orthorhombic BaY₂ZnO₅ [Pnma] by DFT (r2SCAN) → theoretical density 6.14 g/cm3, energy relative to competing phases 1 meV per atom, cohesive energy (E_coh) 6.05 eV per atom
hexagonal LiBC [P6₃/mmc] by optB86b-vdW → theoretical density 2.17 g/cm3, energy relative to competing phases -82 meV per atom
monoclinic BaBi₂O₄ [C2/m] by r2SCAN+rVV10 → theoretical density 7.80 g/cm3, energy relative to competing phases -11 meV per atom, cohesive energy (E_coh) 4.55 eV per atom
rhombohedral BiSbTe₃ [R-3m] by rev-vdW-DF2 → theoretical density 7.01 g/cm3, energy relative to competing phases 3 meV per atom
rhombohedral Zr₅C₃N₂ [R-3m] by DFT (r2SCAN) → theoretical density 6.81 g/cm3, energy relative to competing phases 8 meV per atom, cohesive energy (E_coh) 7.51 eV per atom, density of states at the Fermi level 0.21 per eV per atom
In2Ga [I4/mcm] by r2SCAN+rVV10 → theoretical density 7.11 g/cm3, cohesive energy (E_coh) 2.73 eV per atom, density of states at the Fermi level 0.38 per eV per atom
monoclinic WO₃ [P2₁/c] by DFT (r2SCAN) → theoretical density 7.25 g/cm3, energy relative to competing phases -49 meV per atom, cohesive energy (E_coh) 6.44 eV per atom; vs observed: WO3 (triclinic, P-1): density 7.16 g/cm³, cohesive energy 6.3084 eV per atom (0 K)
BeHfTe [Cmcm] by DFT (r2SCAN) → theoretical density 8.41 g/cm3, energy relative to competing phases -35 meV per atom, cohesive energy (E_coh) 4.80 eV per atom, density of states at the Fermi level 0.23 per eV per atom
rhombohedral Hf₄N₃ [R3m] by DFT-PBEsol → theoretical density 13.80 g/cm3, energy relative to competing phases 43 meV per atom, density of states at the Fermi level 0.57 per eV per atom
orthorhombic CdSnO₃ [Pnma] by DFT (r2SCAN) → theoretical density 7.65 g/cm3, energy relative to competing phases 9 meV per atom, cohesive energy (E_coh) 4.21 eV per atom; vs observed: density 7.615 g/cm³ (perovskite type, X-ray cell volume)
SnO2 [Fdd2] by r2SCAN+rVV10 → theoretical density 4.22 g/cm3, energy relative to competing phases 594 meV per atom, cohesive energy (E_coh) 4.41 eV per atom; vs observed: SnO2 (P42/mnm): cohesive energy 1381.1 kJ/mol (atomisation enthalpy at 298 K); SnO2 (cassiterite, tetragonal, P42/mnm): density 6.992 g/cm³ (X-ray)
monoclinic Sb₂AsS₂ [C2/m] by r2SCAN+rVV10 → theoretical density 5.17 g/cm3, energy relative to competing phases -9 meV per atom, cohesive energy (E_coh) 3.17 eV per atom; vs observed: density 5.21 g/cm³ (pääkkönenite, X-ray density)
tetragonal Ac₂AuO₂ [I4/mmm] by DFT (r2SCAN) → theoretical density 9.63 g/cm3, cohesive energy (E_coh) 5.94 eV per atom
rhombohedral Mg₂ScSbO₆ [R3] by DFT (r2SCAN) → theoretical density 4.71 g/cm3, energy relative to competing phases -4 meV per atom, cohesive energy (E_coh) 5.45 eV per atom
cubic MgSn₃ [Pm-3m] by DFT (r2SCAN) → theoretical density 6.19 g/cm3, energy relative to competing phases 186 meV per atom, cohesive energy (E_coh) 2.78 eV per atom, density of states at the Fermi level 0.34 per eV per atom
cubic CaHg₂Cd [Fm-3m] by r2SCAN+rVV10 → theoretical density 9.99 g/cm3, energy relative to competing phases -9 meV per atom, cohesive energy (E_coh) 1.69 eV per atom, density of states at the Fermi level 0.44 per eV per atom
orthorhombic Mg₂GaPN₄ [Pmn2₁] by DFT (r2SCAN) → theoretical density 3.88 g/cm3, energy relative to competing phases 34 meV per atom, cohesive energy (E_coh) 4.57 eV per atom
M'-type LuTaO₄ by DFT (r2SCAN) → theoretical density 9.74 g/cm3, energy relative to competing phases -63 meV per atom, cohesive energy (E_coh) 7.43 eV per atom; vs observed: LuTaO4 (phase not stated): density 9.75 g/cm³
orthorhombic NbCoB₂ [Pnma] by DFT (r2SCAN) → theoretical density 7.51 g/cm3, energy relative to competing phases 18 meV per atom, cohesive energy (E_coh) 6.49 eV per atom, density of states at the Fermi level 0.37 per eV per atom
Al2SiS [I-42d] by DFT (r2SCAN) → theoretical density 2.20 g/cm3, energy relative to competing phases 78 meV per atom, cohesive energy (E_coh) 4.14 eV per atom
tetragonal PrMo₂Si₂C [P4/mmm] by DFT (r2SCAN) → theoretical density 6.86 g/cm3, energy relative to competing phases -3 meV per atom, density of states at the Fermi level 0.46 per eV per atom
Pt2ZnGa2 [P-3m1] by r2SCAN+rVV10 → theoretical density 12.37 g/cm3, energy relative to competing phases 6 meV per atom, cohesive energy (E_coh) 4.62 eV per atom, density of states at the Fermi level 0.27 per eV per atom
Ba3Pt4In4 [Immm] by DFT (r2SCAN) → theoretical density 9.84 g/cm3, energy relative to competing phases -23 meV per atom, cohesive energy (E_coh) 4.33 eV per atom, density of states at the Fermi level 0.37 per eV per atom
tetragonal DyNbO₄ [I4₁/amd] by DFT (r2SCAN) → theoretical density 6.09 g/cm3, energy relative to competing phases 125 meV per atom